Computed values

[HISS] Co2Al5 (No. 194): density of states within about 0.4 eV of the Fermi level = 0.126 states/eV per atom
[DFT-HSE06] PdIn2 (No. 140), neutral V_In, 24 atoms per supercell: density of states within about 0.4 eV of the Fermi level = 0.330 states/eV per atom
[DFT (LDA)] Ca2Pd3Zn (No. 166), Zr_Ca, 1 out of 8: density of states within about 0.4 eV of the Fermi level = 0.450 states/eV per atom
[DFT-r2SCAN] SrMg8Zn4 (No. 12) (remark: doubtful): density of states within about 0.4 eV of the Fermi level = 0.361 states/eV per atom
[HISS] Y2Au3Zn4Al (No. 21), Hg_Au (8-fold site), 1 out of 9: density of states within about 0.4 eV of the Fermi level = 0.370 states/eV per atom
[vdW-DF3-opt2] Sc2HfPd3Ge3 (No. 38), neutral V_Ge (next to 2 Hf, 3 Pd and 4 Sc), 36 atoms per supercell: density of states within about 0.4 eV of the Fermi level = 0.572 states/eV per atom
[SOGGA] Cu3AsSe4 (No. 121): density of states within about 0.4 eV of the Fermi level = 0.386 states/eV per atom
[DFT-r2SCAN] Ti5In2Sb (No. 139): density of states within about 0.4 eV of the Fermi level = 0.845 states/eV per atom
[r2SCAN+SOC] TiCu2Al (No. 225), Zn_Al, 1 out of 8: density of states within about 0.4 eV of the Fermi level = 0.398 states/eV per atom
[DFT-HSE06] Ti4Nb2CN5 (C2/m), O substituting for N (site 3 of 3), 1 in 15: density of states within about 0.4 eV of the Fermi level = 0.302 states/eV per atom
[r2SCAN-L] Ru2NiCuAl4 (No. 47): density of states within about 0.4 eV of the Fermi level = 0.295 states/eV per atom
[HSE12] Hf3Ti2In3 (P63/mcm), Mg substituting for In, 8.33% Mg: density of states within about 0.4 eV of the Fermi level = 0.636 states/eV per atom
[optB88-vdW] La3Zn2 (I4/mmm), Hf substituting for La (13-fold site), 1 in 15: density of states within about 0.4 eV of the Fermi level = 0.930 states/eV per atom
[HISS] TiNb2Al2 (No. 127), Mn_Ti, 1 out of 6: density of states within about 0.4 eV of the Fermi level = 0.420 states/eV per atom, spin polarisation near the Fermi level = 8.51 %, largest spin moment on one atom = 4.445 μB
[DFT (LDA)] Au3In4 (No. 12), neutral B_i, 28 atoms per supercell: density of states within about 0.4 eV of the Fermi level = 0.364 states/eV per atom
[DFT-PBEsol] CoNiGe (No. 26), neutral Ni_Ge (next to 3 Co and 7 Ni), 24 atoms per supercell: density of states within about 0.4 eV of the Fermi level = 1.009 states/eV per atom, spin polarisation near the Fermi level = -21.12 %, net spin moment of the cell = 4.727 μB, largest spin moment on one atom = 0.787 μB
[HSE12s+SOC] BaAuAl6 (P4/mmm): density of states within about 0.4 eV of the Fermi level = 0.229 states/eV per atom
[r2SCAN+SOC] Ta2Ru3Pd3 (No. 47), Ag_Pd (next to 2 Pd, 6 Ru and 4 Ta), 1 out of 12: density of states within about 0.4 eV of the Fermi level = 0.679 states/eV per atom
[DFT-PBEsol] YIrSi (No. 62), neutral Ir_Y, 24 atoms per supercell: density of states within about 0.4 eV of the Fermi level = 0.390 states/eV per atom
[r2SCAN+rVV10] IrCo2Ni (No. 123): density of states within about 0.4 eV of the Fermi level = 0.838 states/eV per atom, spin polarisation near the Fermi level = -41.77 %, largest spin moment on one atom = 2.116 μB
[DFT-PBEsol] Ni6Co2Cu3Al (Immm): density of states within about 0.4 eV of the Fermi level = 1.093 states/eV per atom, spin polarisation near the Fermi level = -48.67 %, largest spin moment on one atom = 1.489 μB, energy of mixing from Ni6Cu5Al and Ni6Co5Al in the Immm structure = 28.72 meV/atom
[DFT (LDA)] Sr4Sn2Bi5 (No. 2), neutral V_Bi (site 3 of 3), 33 atoms per supercell: density of states within about 0.4 eV of the Fermi level = 0.444 states/eV per atom
[DFT-PBEsol] TaIrAl2 (No. 123): density of states within about 0.4 eV of the Fermi level = 0.262 states/eV per atom
[DFT-r2SCAN] rhombohedral nickel carbide, Cl_C, with 25% chlorine: density of states within about 0.4 eV of the Fermi level = 0.626 states/eV per atom
[r2SCAN+rVV10] Al27Cu2Ni16 (No. 160), two solute atoms far from each other: density of states within about 0.4 eV of the Fermi level = 0.239 states/eV per atom
[LDA (VWN)] MgAu6 (P4/mmm): density of states within about 0.4 eV of the Fermi level = 0.283 states/eV per atom
[DFT-r2SCAN] Hf4NiAl (No. 97), neutral Al_Ni, 24 atoms per supercell: density of states within about 0.4 eV of the Fermi level = 1.032 states/eV per atom
[DFT-HSE06] Ni6In2BiSb (P-6m2), neutral In vacancy, 30-atom cell: density of states within about 0.4 eV of the Fermi level = 0.440 states/eV per atom
[DFT-HSE06] Ca6Al2O (No. 12), neutral O_i, 36 atoms per supercell: density of states within about 0.4 eV of the Fermi level = 0.525 states/eV per atom
[SCAN+rVV10] Ta6CN2 (No. 164), neutral C_N, 36 atoms per supercell: density of states within about 0.4 eV of the Fermi level = 0.369 states/eV per atom
[DFT-r2SCAN] ordered GaAs0.375Sb0.625 (No. 1), Bi_Sb (site 5 of 5), 1 out of 10: density of states within about 0.4 eV of the Fermi level = 0.038 states/eV per atom
[SG4] IrCo2Cu2Al5 (C2/m), Ga substituting for Al (next to 3 Al, 3 Co, 3 Cu and 2 Ir), 1 in 15: density of states within about 0.4 eV of the Fermi level = 0.480 states/eV per atom